Simulation summary

ordered Ge0.75Si0.25 (P3m1, #156); r2SCAN+rVV10; calculated direct band gap 0.35 eV
SrPb3O6 (R3); HSE; calculated band gap 1.0 eV
Ca2BiAlO6 (R-3); HSE; formation enthalpy -2.3 eV atom⁻¹
indium monosulfide (R3m, #160); r2SCAN+rVV10; calculated Kane parameter Ep for the transition across the lowest direct bandgap 2.75 eV; calculated optical absorption edge minus bandgap 0.15 eV